DFT results

When the (001) surface of Ni3Sn4 (space group C2/m) (10.0 Å film) is calculated with DFT (LDA), the workfunction is 4.33 eV.